Calculated properties

| Crystal | System | Functional | Remark | Result |
|---|---|---|---|---|
| V_O near the interface of m-HfO2 (001) over amorphous SiO2 | 0.6 Å into the amorphous SiO2 from interface 2, total charge +1, reaction: H in the O vacancy → the vacancy + H on a nearby anion | r²SCAN | one path at one site in one model; not checked against measurements | E_a,fwd 2.65 eV |
| Si dangling bond with two Si and one O back bonds near the Si(001)/HfSiO4 interface | 0.6 Å into the Si from interface 2, the lower (001) face of Si against HfSiO4, total charge 0, reaction: Si-H + H2O → Si-OH + H2 | RPBE | one path at one site in one model; not checked against measurements | E_a,fwd 1.50 eV; back-reaction barrier, E_b,rev 1.47 eV; ΔE = E_final − E_initial 0.03 eV |
| an O vacancy near the interface of HfO2 on Si(001) | 2.7 Å into the amorphous HfO2 from interface 1, the upper (001) face of Si against HfO2, total charge +2, reaction: H in the O vacancy + H on a nearby anion → the vacancy + H2 | r²SCAN | one path at one site in one model; not checked against measurements | E_a,fwd 0.92 eV; back-reaction barrier, E_b,rev 1.63 eV; ΔE = E_final − E_initial -0.71 eV |
| a Si dangling bond (backed by three C) near the interface of SiO2 on the polar faces of 4H-SiC (model 3) | 0.6 Å into the 4H-SiC from interface 1, the Si face, (0001), of 4H-SiC against SiO2, total charge 0, reaction: Si• + HCl → Si-Cl + H | r²SCAN | one path at one site in one model; the released atom ends up bonded, not free; not checked against measurements | E_a,fwd 0.52 eV; back-reaction barrier, E_b,rev 2.93 eV; ΔE = E_final − E_initial -2.41 eV |
| Ga dangling bond back-bonded to three As atoms near the Al2O3/In0.5Ga0.5As(110) interface | 0.8 Å into the In0.5Ga0.5As from interface 2, the lower (110) face of In0.5Ga0.5As against Al2O3, total charge 0, reaction: Ga-H → H in one of that atom's back bonds | r²SCAN | one path at one site in one model; the bonds that change differ from those named; not checked against measurements | E_a,fwd 1.43 eV; back-reaction barrier, E_b,rev 0.37 eV; ΔE = E_final − E_initial 1.06 eV |
| near-interface Si-O bond in amorphous SiO2/β-Ga2O3(-201) | 1.7 Å into the amorphous SiO2 from interface 1, total charge 0, reaction: Si-O + a free H atom → Si• + H-O | r²SCAN | one path at one site in one model; the bonds that change differ from those named; an end point may not be fully relaxed; a higher saddle may be missing; more than one step, with one saddle converged; the path dips below its start; the reactants have a lower arrangement; not checked against measurements | E_a,fwd 0.67 eV |
| an N dangling bond (backed by two Si) near the interface of Si3N4 on Si(001) | 1.6 Å into the amorphous Si3N4 from interface 1, total charge 0, reaction: N-H → bare N + H in a nearby bond | r²SCAN | one path at one site in one model; the bonds that change differ from those named; not checked against measurements | E_a,fwd 2.28 eV |
| O vacancy close to the Ge(001)/GeO2 interface | 0.6 Å into the amorphous GeO2 from interface 1, total charge 0, reaction: among the atoms of Ge-Ge + NH3, a step that breaks N-H and forms Ge-H | HSE06 | one path at one site in one model; a more direct path may be much lower; an end point may not be fully relaxed; the path dips below its start; not checked against measurements | E_a,fwd 0.38 eV |